{"compound": "zirconium", "space_group": "#194", "system": "vacancy-assisted Cd migration, substituting for Zr, as a complex with a vacant Zr site", "method": "optB86b-vdW on r2SCAN geometries", "remark": "the same calculation in r2SCAN missed its lab check on differences between solutes", "activation energy of diffusion with equilibrium vacancies [eV]": 2.85, "activation energy of diffusion at a fixed vacancy concentration [eV]": 0.68}
{"compound": "niobium(III) nitride", "space_group": "#187", "system": "vacancy-assisted Re migration, Nb sublattice, paired with V_Nb, rich limits at the elemental references or the onset of spontaneous vacancy formation, other compounds not considered", "method": "optB86b-vdW on r2SCAN geometries", "remark": "the same calculation in r2SCAN missed its lab check; diffusion in real samples may be far faster", "activation energy of diffusion with equilibrium vacancies (Nb-rich) [eV]": 6.69, "activation energy of diffusion with equilibrium vacancies (N-rich) [eV]": 4.02}